{"formula": "ordered Hf0.5Zr0.5O2", "sg": "Pc", "case": "complex formed by an interstitial H atom and a Sc substitutional on Hf, net spin 0 μB at charge 0 and 1 μB at charge -1", "xc": "DFT (r2SCAN)", "remark": "one charge is never the lowest (negative U); one charge would lose its carrier to a band", "ΔQ (0/-1) [amu^½ Å]": 1.77, "maximum atomic displacement between charge states 0 and -1 [Å]": 0.38}
{"formula": "beta-Si3N4", "sg": "P63/m", "case": "vacancy of N next to interstitial H, on the N site with 3 Si neighbours at a mean 1.73 Å, net spin 0 μB at charge 0 and 1 μB at charge -1, in a metastable form at charge -1", "xc": "hybrid DFT (HSE06)", "remark": "one charge is never the lowest (negative U)", "ΔQ (0/-1) [amu^½ Å]": 1.76, "maximum atomic displacement between charge states 0 and -1 [Å]": 0.22}
{"formula": "α-quartz SiO2", "case": "Tc substitutional on Si, net spin 4 μB at charge -1 and 3 μB at charge -2", "xc": "hybrid DFT (HSE06)", "ΔQ (-1/-2) [amu^½ Å]": 3.46, "maximum atomic displacement between charge states -1 and -2 [Å]": 0.39}
{"formula": "β-Ga2O3", "sg": "C2/m", "case": "complex formed by an O interstitial and an interstitial H atom, net spin 0 μB at charge +1 and 1 μB at charge 0", "xc": "HISS", "remark": "one charge is never the lowest (negative U)", "ΔQ (+1/0) [amu^½ Å]": 5.17, "maximum atomic displacement between charge states +1 and 0 [Å]": 0.68}
{"formula": "3C-SiC", "sg": "F-43m", "case": "Zn on Si's site, net spin 3 μB at charge +1 and 2 μB at charge 0", "xc": "HISS", "ΔQ (+1/0) [amu^½ Å]": 1.22, "maximum atomic displacement between charge states +1 and 0 [Å]": 0.12}
{"formula": "wurtzite AlN", "case": "As substitutional on N, net spin 2 μB at charge +2 and 1 μB at charge +1", "xc": "DD-r2SCAN", "remark": "the spin is unsure", "ΔQ (+2/+1) [amu^½ Å]": 1.55, "maximum atomic displacement between charge states +2 and +1 [Å]": 0.13}
{"formula": "monoclinic HfO2", "sg": "P21/c", "case": "complex formed by an interstitial H atom and a Ta substitutional on Hf, net spin 1 μB at charge -1 and 2 μB at charge -2, in a metastable form at charge -1", "xc": "hybrid DFT (HSE06)", "remark": "the pair isn't bound at some charges", "ΔQ (-1/-2) [amu^½ Å]": 1.82, "maximum atomic displacement between charge states -1 and -2 [Å]": 0.15}
{"formula": "m-ZrO2", "case": "N substitutional on O, on the O site with 3 Zr neighbours at a mean 2.09 Å, net spin 0 μB at charge +5 and 1 μB at charge +4", "xc": "HISS", "remark": "it has rearranged away from the named sites; an unsure charge correction", "ΔQ (+5/+4) [amu^½ Å]": 2.28, "maximum atomic displacement between charge states +5 and +4 [Å]": 0.24}
{"formula": "cubic Y2O3", "sg": "Ia-3", "case": "Fe substitutional on Y, on the Y site with 6 O neighbours at a mean 2.28 Å, net spin 5 μB at charge 0 and 4 μB at charge -1", "xc": "DD-r2SCAN", "ΔQ (0/-1) [amu^½ Å]": 1.94, "maximum atomic displacement between charge states 0 and -1 [Å]": 0.19}
{"formula": "wurtzite GaN", "sg": "P63mc", "case": "Zn on Ga's site next to a vacancy of Ga, net spin 2 μB at charge -2 and 1 μB at charge -3, in a metastable form at charge -3", "xc": "hybrid DFT (HSE06)", "remark": "the pair isn't bound at some charges", "ΔQ (-2/-3) [amu^½ Å]": 1.68, "maximum atomic displacement between charge states -2 and -3 [Å]": 0.11}